DFT results

r²SCAN on r²SCAN+rVV10 geometries predicts that a surface O atom (bonded to Si, and to C of the adsorbate; 1.8 Å below the adsorbate-free surface's top heavy atom) beside reacted C2H4 (inserted into a surface Si-O bond) on dried a-SiO<sub>2</sub> slab with a free OH coverage of 1.4 nm⁻² and strained Si exposed at the surface (coverage 0.69 per nm²) (remark: one small patch, and a learned potential made the glass; the surface is metastable, as it has a lower form; other products may be lower) has a Bader charge of O (ground state) of -1.39 e and a Bader charge of O (with the core hole, counting its charge) of -0.78 e.